Simulation summary

RbGe₂Br₅ in Ama2; r²SCAN+rVV10; formation energy per atom: -0.9 eV atom⁻¹
iron triiodide in C2/m; r²SCAN+rVV10; V/N: 42 Å3/atom
BiAsP2Se6 in P1; vdW-DF-cx; calculated band gap Eg: 0.0 eV
Sc₃Ni₃GeAs₂ in P-62m; r2SCAN meta-GGA; calculated band gap Eg: 0.0 eV
KAg₂SbS₄ in I222; r²SCAN+rVV10; magnetic moment: 0.0 μB per atom
Lu(OH)Cl₂ in P-1; r²SCAN+D4; V/N: 20 Å3/atom
Tl₃SbS₃ in R3m; r²SCAN+rVV10; mass density: 7.06 g cm⁻³; energy above the lowest-energy combination of other phases: 55 meV atom⁻¹; cohesive energy: 3.10 eV atom⁻¹
Hf₂ZrO₆ in P-62m; HSE06 hybrid DFT; calculated band gap Eg: 3.6 eV
Cs₂SrBr₂Cl₂ in I4/mmm; HSEsol; calculated smallest direct gap: 5.69 eV; mass density: 3.46 g cm⁻³; energy above the lowest-energy combination of other phases: 10 meV atom⁻¹
BaCaTm₂O₅ in Cmcm; GGA-PBE; mass density: 7.19 g cm⁻³; energy above the lowest-energy combination of other phases: 27 meV atom⁻¹
KAg₂BS₃ in Imm2; r²SCAN+rVV10; mass density: 4.14 g cm⁻³; energy above the lowest-energy combination of other phases: 48 meV atom⁻¹; cohesive energy: 3.84 eV atom⁻¹
MnCr₂Se₄ in C2/m; r²SCAN+rVV10; conduction band edge spin splitting: 0.00 eV